Simulation summary

## tetragonal ZrSn$_2$O$_4$ (#139), scheme: MBD-FI, parts: layers
HSE06 without dispersion (on r²SCAN+rVV10's structures) results
exfoliation energy per unit area from dispersion-uncorrected HSE06: 8.8 meV Å⁻²